Calculations on orthorhombic Sc₂SnO [Pnma] with r²SCAN yield a magnetization M of 0.1 Bohr magnetons per atom. Calculations on orthorhombic LaAg₅In [Pnma] with r²SCAN yield a G of 20 GPa and a Young's modulus of elasticity of 55 GPa. With r²SCAN, we obtain for Ca2Ta2O7 [P21] a formation energy from the elements of -3.3 eV atom⁻¹. With r²SCAN, we obtain for rhombohedral Sc₄NbC₄I [R-3m] a magnetization M of 0.0 Bohr magnetons per atom.